DFT results

According to r2SCAN+rVV10, the (110) Na4 Pb1 Se6 Si2 surface in C2 has a surface energy γ of 0.4 J m-2.
According to r2SCAN meta-GGA, Ru2SiB2 in I4/mmm has a crystallographic density Dx of 8.10 g/cc, an energy above the lowest-energy combination of other phases of -7 meV per atom, a cohesion energy of 6.39 eV atom⁻¹ and a DOS at EF of 0.17 per eV per atom.